Calculated properties

Task: estimate the r²SCAN+rVV10 result for the reaction P-O + HCl → P-Cl + H-O of one molecule with one P-O bond in borophosphosilicate glass with three B and two P to 14 Si (modelled as Si28B6P4O75) (at one 1.57 Å bond picked for a low transition state, with the attacked P bonded to 4 O, and the leaving O to 1 P and 1 Si at an angle of 151° to the bond, with the molecule beside it, before it reacts) (remark: the glass is a bond-switching model).
Answer: Bader charge of the attacked P 3.80 e, Bader charge of the leaving O -1.59 e, Bader charge of the molecule's Cl -0.47 e and Bader charge of the transferred H 0.44 e